First-principles data

- GaV₃C₂ in P6₃/mmc, #194: DFT (r2SCAN) magnetic moment per atom 0.00 μB per atom
- Sn₂TiO₄ in P4₂/mbc, #135: r²SCAN+U magnetic moment per atom 0.00 μB per atom
- CsCo2As2 in Amm2: DFT (r2SCAN) magnetic moment per atom 0.00 μB per atom
- CuMg₂ in Fddd, #70: DFT (r2SCAN) magnetic moment per atom 0.00 μB per atom
- BaSr₅Zn₆C₁₂N₂₄ in C222, #21: HSEsol magnetic moment per atom 0.00 μB per atom
- Zn3AsI3 in Pmm2: r²SCAN+rVV10 magnetic moment per atom 0.00 μB per atom
- Si₂CN₄ in Aea2, #41: DFT (r2SCAN) magnetic moment per atom 0.00 μB per atom
- NbTi₄CN₄ in P6₃/mmc, #194: DFT (r2SCAN) magnetic moment per atom 0.00 μB per atom
- TiBi₈F₆ in Pmmn, #59: DFT (r2SCAN) magnetic moment per atom 0.00 μB per atom
- SnBe₆Mn₂As₆ in P-31m, #162: DFT (r2SCAN) magnetic moment per atom 0.00 μB per atom
- OsRe₂V₅ThLu₇B₃₂ in Pm, #6: DFT (r2SCAN) magnetic moment per atom 0.00 μB per atom
- V₃CrTlO₈ in Cm, #8: r²SCAN+U (remark: the magnetic order is undecided) magnetic moment per atom 0.46 μB per atom
- Zn₃LaSrNaO₆ in Pna2₁, #33: DFT (r2SCAN) magnetic moment per atom 0.00 μB per atom
- Pb₂RbCs₃Si₂ in P1, #1: hybrid DFT (HSE06) magnetic moment per atom 0.00 μB per atom
- defect chalcopyrite ZnGa2Te4 in I-4: r²SCAN+rVV10 magnetic moment per atom 0.00 μB per atom
- mercury(II) selenide in P-3m1, #164: r²SCAN+D4 magnetic moment per atom 0.00 μB per atom
- CoSnTa2O8 in P-421m: r²SCAN+U magnetic moment per atom 0.00 μB per atom
- Hg2GeSiP4 in I-4: hybrid DFT (HSE06) magnetic moment per atom 0.00 μB per atom
- Cu4ZnPt3O8 in C2/m: r²SCAN+U magnetic moment per atom 0.00 μB per atom
- LaO₃ in Cmcm, #63: r²SCAN+rVV10 magnetic moment per atom 0.00 μB per atom
- beta-PbO2 in P42/mnm: DFT (r2SCAN) magnetic moment per atom 0.00 μB per atom
- VTiHfO₆ in P4₂nm, #102: r²SCAN+U (remark: the magnetic order is undecided) magnetic moment per atom 0.11 μB per atom
- Ta₂Bi₄SrO₁₁Te in Pmc2₁, #26: DFT (r2SCAN) magnetic moment per atom 0.00 μB per atom
- SrZnO2 in Pnma: DFT (r2SCAN) magnetic moment per atom 0.00 μB per atom
- Al₄Be₂Fe in Cmcm, #63: DFT (r2SCAN) magnetic moment per atom 0.00 μB per atom
- Mo₆HfS₈ in R-3, #148: DFT (r2SCAN) magnetic moment per atom 0.00 μB per atom
- In₂Nb₆Mg in I4/mmm, #139: DFT (r2SCAN) magnetic moment per atom 0.00 μB per atom
- Sn₃ZrO₈ in P2/m, #10: DFT (r2SCAN) magnetic moment per atom 0.00 μB per atom
- CdAu₄P₁₂ in P2₁/c, #14: DFT (r2SCAN) magnetic moment per atom 0.00 μB per atom
- IrSr₃ in Cmcm, #63: optB86b-vdW magnetic moment per atom 0.00 μB per atom
- Nb₄Ti₅Al₂Li₄O₂₅ in P1, #1: DFT (r2SCAN) magnetic moment per atom 0.00 μB per atom
- MnLiF₃ in Cc, #9: r²SCAN+U magnetic moment per atom 0.00 μB per atom